crystal	case	method	remark	initial-state term of ΔE$_B$(F 1s) relative to F attached to Xe in XeF$_2$ gas [eV]
La$_2$O$_3$(0001) (hexagonal, hydroxylated, 10.0 OH/nm²)	F atom (bonded to 3 La of the surface) of reacted XeF2 (split into Xe (with no bond to the surface) and 2 × F (on La)), coverage = 0.83/nm2	r2SCAN ΔSCF on r2SCAN+rVV10 geometries	not checked against measurements; one of several forms of this termination; the surface is metastable, as it has a lower form; other products may be lower	-2.74